First-principles data

An O atom (bonded to 1 In, 2 Ga and 1 Zn; 2.84 Å from the defect) at interstitial H (charge -1; as H on metal; nearest metals Zn at 1.7 Å, In at 2.0 Å, In at 2.6 Å, Zn at 3.0 Å and Ga at 3.1 Å) in non-crystalline In–Ga–Zn oxide with [In]:[Ga]:[Zn] = 1:2:1 was studied in HSE06 on r2SCAN geometries (remark: such values missed their lab check; a learned potential made the glass; usually not the lowest form at this charge), where its ¹⁷O quadrupole coupling constant (C_Q) equals 3.80 MHz. the reaction MoO$_2$Cl$_2$* + H* → MoO$_2$Cl* + HCl* on the Mo(321) surface was studied in harmonic transition-state theory on RPBE//rev-vdW-DF2 (remark: probably too high; only an estimate, as no saddle converged), where its log₁₀(k$_1$/s⁻¹), forward step, per site with θ = 1 for each adsorbed reactant, T = 200 °C equals -11.8, its log₁₀(k$_1$/s⁻¹), forward step, per site with θ = 1 for each adsorbed reactant, T = 300 °C equals -7.0, its log₁₀(k$_1$/s⁻¹), forward step, per site with θ = 1 for each adsorbed reactant, T = 400 °C equals -3.7 and its log10 of the backward rate constant in site⁻¹ s⁻¹ at 300 °C and unit coverages equals 9.8. Within r2SCAN-D4//PBE0-D3(BJ), the gas-phase reaction Y(EtCp)3 + HF → Y(EtCp)2F + EtCpH (remark: not checked against measurements; the reactants first form a complex; the barrier from the reactants' complex may be much higher) is found to have an enthalpy of activation at 298 K (one step, relative to separated reactants) of -48.6 kJ mol⁻¹. Within scalar-relativistic PBE0, an isolated pair of neutral Mo and Cs atoms (lowest electronic state found, head-on collision, by centre-of-mass energy) (remark: not checked against measurements) is found to have a distance of closest approach at 1000 eV of 0.714 Å and a distance of closest approach at 3000 eV of 0.512 Å. The reaction Mo(CO)6 → Mo(CO)5* + CO on amorphous MoO$_3$, OH coverage 4.1 nm⁻² (native MoOx model) (supercell area of 1.46 nm²) was studied in r2SCAN+rVV10 (remark: not checked against measurements; one patch of a glass that a learned potential made), where its E(separated products) − E(separated reactants) equals 0.32 eV. Within PBEsol on r2SCAN geometries, O on Sb's site at the intrinsic stacking fault on (111) in gallium(III) antimonide (#216) (q = +1) (remark: not checked against measurements) is found to have a dopant segregation energy at the site closest to the fault plane, taken from the side of the polar fault with the lower dopant energy, negative values meaning segregation is favored of -0.042 eV. N$_\text{i}$ in Al$_5$W (#182) was studied in RPBE + defect scattering theory (remark: not checked against measurements; only the initial slope, as a whole at.% may add far less), where its Δρ$_0$,avg/c in the dilute limit equals 12.9 μΩ cm per at.%. the oxidation of the germanium model compound GeH$_2$F–GeH$_3$ at its Ge–Ge bond by the HO$_2$⁻ anion in water (3 more waters included explicitly, 1 mol dm⁻³ etchant, oxidation proceeds stepwise) was studied in PBE0-D3(BJ)/SMD//B3LYP-D4 (remark: this method missed its lab check; the change with temperature is unreliable; ωB97M-V's barriers for Ge and SiGe are far above those from measured etch rates), where its log10 of the per-bond transition state theory rate in s⁻¹ at 80 °C in 1 M etchant equals 1.9.